Simulation summary

- monoclinic Li4PuO4 (space group C2/m): r²SCAN formation energy relative to the convex hull 98 meV atom⁻¹, atomization energy per atom 4.74 eV atom⁻¹, density 5.29 g cm⁻³, ΔH_f (incl. SOC) -2.431 eV atom⁻¹
- monoclinic BaAu2BiAs (space group P2_1/m): r2SCAN+rVV10 Ba 5d partial density of states at the Fermi level per eV per Ba atom 0.17, Au 5d partial density of states at the Fermi level per eV per Au atom 0.090, Bi 6s partial density of states at the Fermi level per eV per Bi atom 0.039, Bi 6p partial density of states at the Fermi level per eV per Bi atom 0.47, As 4s partial density of states at the Fermi level per eV per As atom 0.020, As 4p partial density of states at the Fermi level per eV per As atom 0.27